Simulation summary

PET-MAD-S 1.6 (machine-learned potential) predicts that Cu2CdGeS2Se2 [Fmm2] has a Hill-averaged shear modulus G_H of 23.99 GPa, an isotropic Young's modulus in the Voigt–Reuss–Hill (VRH) scheme of 63.93 GPa, a ν_H of 0.333, a polycrystalline P-wave velocity of 4.296 km s⁻¹, a transverse sound velocity v_t of the polycrystalline aggregate of 2.151 km s⁻¹ and a θ_D^el of 258.8 K.

PBEsol gives Mg5Zn [R32] a calculated band gap of 0.00 eV.